| Formula | Space group | Case | Method | Remark | Result |
|---|---|---|---|---|---|
| ZrTiN2 | Pmma | - | r2SCAN+D3(BJ) | - | volume 11 Å³/atom |
| AlPdGa | No. 187 | - | WC | - | density of states within about 0.2 eV of the Fermi level 0.359 states/eV per atom; mean Fermi velocity 6.912 10⁵ m/s |
| cadmium nitride (Cd3N2) | No. 167 | - | HSE | - | density of states within about 0.2 eV of the Fermi level 0.084 states/eV per atom |
| CuAg2Pd | I4/mmm | - | HSE | - | bulk modulus 114 GPa |
| InGa2As3 | No. 119 | - | HSE | - | calculated smallest direct gap 0.822 eV |
| LiSnNO | R3m | - | B1WC | - | calculated smallest direct gap 2.112 eV |
| sodium bisulfide (NaHS) | No. 87 | (001) in-plane biaxial strain of +2.4% | HSE | - | calculated band gap 3.8 eV |
| CaCu2Au3 | No. 191 | - | r²SCAN | - | formation energy -0.3 eV/atom |
| LaZnAs | No. 156 | with the lattice vectors of LaAuAs | GGA-PBEsol | doubtful | phonon-limited resistivity at 300 K 110 μΩ cm |
| W2IrRu | I4/mmm | - | HSE | - | density of states within about 0.2 eV of the Fermi level 0.560 states/eV per atom; mean Fermi velocity 7.451 10⁵ m/s; shear modulus (Hill average) 180.9 GPa; Young's modulus (Hill average) 464.4 GPa; elastic constant C11 495.9 GPa; elastic constant C12 321.7 GPa |
| BaAg2Pb2 | No. 139 | - | GGA-PBEsol | without LO-TO splitting | highest zone-center phonon frequency 129 cm-1 |
| BaCa2S3 | Immm | - | r²SCAN | doubtful | mean electron effective mass 0.43 m_e |